Computed values

## ordered In0.25Al0.75P (space group P-43m), Ti-for-Al substitution (TiAl), alloy with ordered site occupancies
HSE06 results
remark: this method missed its lab check on levels
zero phonon line (electron capture at charge +1): 1.60 eV
relaxation energy (electron capture at charge +1): 0.22 eV
mean phonon energy (electron capture at charge +1): 44 meV
lower bound on the Huang Rhys factor (electron capture at charge +1): 5.0
classical barrier to nonradiative capture (electron capture at charge +1): 2.16 eV
emission peak if radiative (electron capture at charge +1): 1.38 eV

## zinc oxide, Ir-for-Zn substitution (IrZn)
DD-RSH-CAM results
zero phonon line (hole capture at charge +1): 2.34 eV
relaxation energy (hole capture at charge +1): 1.15 eV
mean phonon energy (hole capture at charge +1): 62 meV
lower bound on the Huang Rhys factor (hole capture at charge +1): 18.6
classical barrier to nonradiative capture (hole capture at charge +1): 0.31 eV
emission peak if radiative (hole capture at charge +1): 1.19 eV

## MgZnSe2 (space group P-4m2), interstitial O, an ordered alloy
DD-RSH-CAM results
remark: a lower state may be missing; this method missed its lab check on levels
zero phonon line (electron capture at charge +1): 3.19 eV
relaxation energy (electron capture at charge +1): 0.66 eV
mean phonon energy (electron capture at charge +1): 48 meV
classical barrier to nonradiative capture (electron capture at charge +1): 2.43 eV
emission peak if radiative (electron capture at charge +1): 2.53 eV
emission width at 300 K (electron capture at charge +1): 0.49 eV

## ordered In0.25Al0.75As (space group P-43m), interstitial C (C_i), alloy with ordered site occupancies
DD-RSH-CAM results
remark: a lower state may be missing; this method missed its lab check on levels
zero phonon line (electron capture at charge +1): 1.30 eV
relaxation energy (electron capture at charge +1): 0.47 eV
emission peak if radiative (electron capture at charge +1): 0.83 eV
emission width at 300 K (electron capture at charge +1): 0.38 eV

## rhombohedral perovskite LAO, interstitial Fe (Fe_i)
HSE06 results
remark: a lower state may be missing; this method missed its lab check on levels
zero phonon line (hole capture at charge +1): 2.99 eV
relaxation energy (hole capture at charge +1): 0.96 eV
mean phonon energy (hole capture at charge +1): 65 meV
lower bound on the Huang Rhys factor (hole capture at charge +1): 14.8
classical barrier to nonradiative capture (hole capture at charge +1): 1.08 eV
emission peak if radiative (hole capture at charge +1): 2.04 eV

## ordered Mg0.125Zn0.875Se (space group F-43m), Ag-for-Mg substitution (AgMg), alloy with ordered site occupancies
HSE06 results
remark: a lower state may be missing
zero phonon line (electron capture at charge 0): 1.86 eV
relaxation energy (electron capture at charge 0): 0.18 eV
mean phonon energy (electron capture at charge 0): 25 meV
lower bound on the Huang Rhys factor (electron capture at charge 0): 7.0
classical barrier to nonradiative capture (electron capture at charge 0): 4.02 eV
emission peak if radiative (electron capture at charge 0): 1.68 eV

## ordered Ga0.75Al0.25P (space group P-43m), Sb-for-Ga substitution (SbGa), alloy with ordered site occupancies
DD-RSH-CAM results
zero phonon line (hole capture at charge +1): 1.23 eV
relaxation energy (hole capture at charge +1): 0.22 eV
mean phonon energy (hole capture at charge +1): 39 meV
lower bound on the Huang Rhys factor (hole capture at charge +1): 5.7
classical barrier to nonradiative capture (hole capture at charge +1): 1.14 eV
emission peak if radiative (hole capture at charge +1): 1.00 eV

## HfZrO4 (space group Cmmm), Ce on Hf's site
HSE06 results
remark: not checked against measurements
zero phonon line (hole capture at charge -1): 3.35 eV
relaxation energy (hole capture at charge -1): 1.14 eV
mean phonon energy (hole capture at charge -1): 79 meV
lower bound on the Huang Rhys factor (hole capture at charge -1): 14.4
classical barrier to nonradiative capture (hole capture at charge -1): 1.08 eV
emission peak if radiative (hole capture at charge -1): 2.21 eV

## galena (lead(II) sulfide) (space group Fm-3m), interstitial P (P_i)
r2SCAN+rVV10 with HSE06 band edges results
remark: a lower state may be missing; this method missed its lab check on levels
zero phonon line (electron capture at charge 0): 0.50 eV
relaxation energy (electron capture at charge 0): 0.22 eV
mean phonon energy (electron capture at charge 0): 20 meV
classical barrier to nonradiative capture (electron capture at charge 0): 0.09 eV
emission width at 300 K (electron capture at charge 0): 0.26 eV

## ceria (cerium dioxide), Re-for-Ce substitution (ReCe)
HSE06 results
zero phonon line (hole capture at charge +2): 2.47 eV
relaxation energy (hole capture at charge +2): 0.86 eV
mean phonon energy (hole capture at charge +2): 78 meV
classical barrier to nonradiative capture (hole capture at charge +2): 0.74 eV
emission peak if radiative (hole capture at charge +2): 1.60 eV
emission width at 300 K (hole capture at charge +2): 0.64 eV

## Al3YN4 (space group Cm), Li-for-Y substitution (LiY), alloy with ordered site occupancies
r2SCAN with HSE06 band edges results
remark: not converged with the cell's size
zero phonon line (hole capture at charge -1): 1.86 eV
relaxation energy (hole capture at charge -1): 1.09 eV
classical barrier to nonradiative capture (hole capture at charge -1): 0.14 eV

## wurtzite beryllium oxide, Rh-for-Be substitution (RhBe)
HSE06 results
zero phonon line (hole capture at charge -1): 5.28 eV
relaxation energy (hole capture at charge -1): 1.02 eV
mean phonon energy (hole capture at charge -1): 106 meV
lower bound on the Huang Rhys factor (hole capture at charge -1): 9.7
classical barrier to nonradiative capture (hole capture at charge -1): 4.43 eV
emission peak if radiative (hole capture at charge -1): 4.26 eV